Calculated properties

Co(CO)$_{3}$(NO) adsorbed on a β-Si$_{3}$N$_{4}$(0001) surface terminated with 6.0 NH$_{2}$ nm⁻² and 6.0 NH nm⁻², coverage 0.67 per nm², intact | r²SCAN+rVV10 (remark: not checked against measurements) | adsorption energy, defined as E(adsorbate/surface) − E(surface) − E(free adsorbate) -0.43 eV
atomic Br adsorbed on Si-terminated tetragonal MoSi2(112) | RPBE//rev-vdW-DF2 (remark: the same calculation in rev-vdW-DF2 missed its lab check) | energy of adsorption (negative = exothermic) -2.89 eV | E$_{f}$ (vs. HBr(g), H$_{2}$(g)) -1.30 eV
hexafluoroacetylacetone (enol) adsorbed on hydroxylated hexagonal La2O3(0001), with 10.0 OH per nm², coverage 0.83 per nm², intact | ωB97M-V//r²SCAN+rVV10 (remark: not checked against measurements; one of several forms of this termination; the surface is metastable, as it has a lower form; a bond of the surface opens) | adsorption energy, defined as E(adsorbate/surface) − E(surface) − E(free adsorbate) -2.05 eV
InMe3 adsorbed on bare TiN(100), coverage 0.86 per nm², intact | vdW-DF2 (remark: the same calculation in r2SCAN+rVV10 missed its lab check) | adsorption energy, defined as E(adsorbate/surface) − E(surface) − E(free adsorbate) -0.84 eV
SiMeCl3 adsorbed on Ru(0001), with a full layer of H in fcc hollows, coverage 0.99 per nm², intact | rev-vdW-DF2 (remark: not checked against measurements) | adsorption energy, defined as E(adsorbate/surface) − E(surface) − E(free adsorbate) -0.37 eV
Mo(NMe2)4 adsorbed on amorphous HfO2 with 6.7 OH per nm², coverage 0.84 per nm², intact | rev-vdW-DF2//r²SCAN+rVV10 (remark: not checked against measurements; one small patch, and a learned potential made the glass; at best metastable, as a reacted form is lower in r2SCAN+rVV10) | adsorption energy, defined as E(adsorbate/surface) − E(surface) − E(free adsorbate) -1.00 eV
SH on unpassivated, bare Cu(111), coverage 1.14 per nm², intact | RPBE (remark: the same calculation in r2SCAN+rVV10 missed its lab check) | adsorption energy, defined as E(adsorbate/surface) − E(surface) − E(free adsorbate) -2.23 eV
(benzene)(1,3-cyclohexadiene)ruthenium adsorbed on hydroxylated α-Al2O3(0001), with 15.3 bridging OH per nm², coverage 0.73 per nm², intact | HSE06-D3//r²SCAN+rVV10 (remark: not checked against measurements) | adsorption energy, defined as E(adsorbate/surface) − E(surface) − E(free adsorbate) -0.95 eV
MoOCl$_{4}$ on the (110) surface of molybdenum | RPBE//rev-vdW-DF2 (remark: the same calculation in rev-vdW-DF2 missed its lab check; some starts fell apart, so it may be short-lived) | energy of adsorption (negative = exothermic) -3.88 eV | formation energy relative to Mo(s), HCl(g), H$_{2}$O(g) and H$_{2}$(g) -4.56 eV
atomic O adsorbed on Ir(111), with a quarter layer of O in fcc hollows (2×2), coverage 0.98 per nm² | RPBE (remark: not checked against measurements) | adsorption energy, defined as E(adsorbate/surface) − E(surface) − E(free adsorbate) -4.06 eV | adsorption energy per half O$_{2}$ molecule consumed, free O$_{2}$ as reference -1.16 eV
Ta(CH$_{3}$)$_{3}$Cl$_{2}$ on Si-terminated TaSi$_{2}$(10$\bar{1}$2) | rev-vdW-DF2 (remark: this method missed its lab check) | energy of adsorption (negative = exothermic) -1.25 eV | formation energy relative to Ta(s), CH$_{4}$(g), HCl(g) and H$_{2}$(g) -0.37 eV
phenol adsorbed on α-quartz SiO2(0001) with 9.7 geminal silanols per nm², coverage 0.70 per nm², intact | RPBE-D3//r²SCAN+rVV10 (remark: the same calculation in r2SCAN+rVV10 missed its lab check) | adsorption energy, defined as E(adsorbate/surface) − E(surface) − E(free adsorbate) -0.52 eV